amorphous 1:2:1 indium-gallium-zinc oxide, O vacancy holding one H (charge 0; as H on metal; the missing O was bonded to 2 Ga and 1 Zn; nearest metals Ga at 1.7 Å, Ga at 1.9 Å, Zn at 2.6 Å, Ga at 3.0 Å and Ga at 3.2 Å) / r2SCAN (remark: not checked against measurements; a learned potential made the glass; it may ionize in a larger cell; this form is never the stable one in HSE06) / standard deviation of the whole ESR pattern from In, Ga and H hyperfine splittings: 142.5 mT / standard deviation of the whole ESR pattern from In, Ga and H hyperfine splittings (without the nucleus that adds most): 33.3 mT / participation ratio of the spin (as a share of a cell of about 170 atoms): 0.034
cubic gallium(III) antimonide in #216, Ga vacancy at the Ga core of the 30° Shockley partial, Burgers vector 1/6⟨112⟩, line along ⟨110⟩, glide plane (111), core structure: glide set, with its core atoms paired along the line, one defect per 17.3 Å of line / r2SCAN (remark: this method missed its lab check in Si; includes the potential of a charged line, which depends on the cell) / binding energy to the dislocation (positive if they attract, Fermi level at mid-gap, charge -1 at the core and -3 in the bulk): 0.98 eV / binding energy to the dislocation (positive if they attract, charge -1): 0.97 eV
monoclinic ZrO2 in P21/c, Ta on Zr's site next to a vacancy of O, charge 0, spin 1/2, on the O site with 4 Zr at a mean 2.21 Å, about C1 symmetry, nucleus: Zr with 6 O at 2.08 to 2.22 Å, 3.34 Å from the atom with the most spin / r²SCAN on HSE06 geometries / net spin on the atom (in its Voronoi cell): 0.042 electrons
gas-phase formation of SnF4 and CH4 from Sn(CH3)F3 and HF by protonolysis / transition-state theory with Eckart tunneling on PW6B95-D3(BJ)//ωB97X-D3(BJ) (remark: the same calculation in ωB97M-V missed its lab check on rates) / log10 of the rate constant in cm³ molecule⁻¹ s⁻¹ (100 °C, high-pressure limit): -30.5 / log10 of the rate constant in cm³ molecule⁻¹ s⁻¹ (200 °C, high-pressure limit): -26.9 / log10 of the rate constant in cm³ molecule⁻¹ s⁻¹ (300 °C, high-pressure limit): -24.6 / log10 of the rate constant in cm³ molecule⁻¹ s⁻¹ (400 °C, high-pressure limit): -22.8